robinsonite (Pb4Sb6S13) was studied in r2SCAN+rVV10, where its NN Sb–S separation equals 2.42 Å and its NN Pb–S separation equals 2.77 Å.
Within r2SCAN+rVV10, ordered Ba0.5Sr0.5LaSe2 (space group P2/m, monoclinic) is found to have a N(EF) of 0.44 per eV per atom.
Within r²SCAN, NbRhIr4 (space group Cmmm, orthorhombic) is found to have a Re(ε) at 633 nm of -5.7 and an ε2 at 633 nm of 43.
Within r2SCAN+rVV10, K3PaU2S6 (space group C2/m, monoclinic) is found to have a magnetization M of 0.00 Bohr magnetons per atom.
double perovskite Ba2MnMoO6 was studied in r2SCAN+U, where its bulk/shear modulus ratio equals 1.95, its longitudinal sound velocity vL equals 5.98 km s⁻¹, its transverse sound velocity equals 3.30 km s⁻¹, its Debye sound velocity vD equals 3.68 km s⁻¹, its Debye temperature TD equals 457 K and its κ_min equals 1.2 W/m·K.
Within r²SCAN, Pd5GaAs (space group P4/mmm, tetragonal) is found to have a Pd 4d partial density of states at the Fermi level per eV per Pd atom of 0.086, a Ga 4s partial density of states at the Fermi level per eV per Ga atom of 0.036, a Ga 4p partial density of states at the Fermi level per eV per Ga atom of 0.12, an As 4s partial density of states at the Fermi level per eV per As atom of 0.013 and an As 4p partial density of states at the Fermi level per eV per As atom of 0.18.
Ba3Se2S (space group C2/c, monoclinic) was studied in r2SCAN+rVV10 shifted to the HSE06 gap, where its direct absorption edge (α = 1 μm⁻¹) equals 3.07 eV, its calculated excess of the optical onset over the energy gap equals 0.21 eV, its direct absorption edge (α = 10 μm⁻¹) equals 3.35 eV, its α_dir(589 nm) equals 0.00 per μm and its ideal solar cell efficiency for a 0.5 μm thick absorber with direct absorption only equals 3.5 %.
KYNb6Br18 (space group R3, rhombohedral) was studied in r2SCAN+rVV10, where its calculated bandgap equals 1.20 eV.
Within r²SCAN, Ce5CmN6 (space group C2/m, monoclinic) is found to have a mean Bader basin volume V_Bader of Ce of 18.0 Å³, a ⟨V_Bader⟩(Cm) of 18.3 Å³ and a mean Bader basin volume V_Bader of N of 14.5 Å³.
Within r²SCAN, MgCo2Sn4 (space group R-3m) is found to have a ρλ along the worst axis of 46.3 ×10⁻¹⁶ Ω m².
Within r2SCAN+rVV10, Y5SiTe5 (space group C2/m, monoclinic) is found to have an occupied Te 5p band center relative to the Fermi level of -3.52 eV.
Ca14Si19 (space group R-3c, rhombohedral) was studied in r²SCAN, where its Si–Si nearest-neighbor distance equals 2.34 Å and its NN Ca–Si separation equals 2.90 Å.